First-principles data

Calculations on the aqueous conversion of [Zn(H2PO4)3(H2O)3]⁻ (octahedral, singlet, ligand bound by 2 phosphoryl O and 1 phosphoryl OH, protonated at coordinated phosphoryl O and phosphoryl O ×5) to [Zn(H2PO4)3(H2O)2]⁻ (trigonal bipyramidal, singlet, ligand bound by 3 phosphoryl O, protonated at phosphoryl O ×6) (balanced by liquid water; ligand, in any protonation state: phosphate) with LC-ωPBE-D3(BJ)/SMD//B3LYP-D4 with no outer waters (remark: not checked against measurements) yield a standard Gibbs energy change at 25 °C of 1.0 kJ/mol.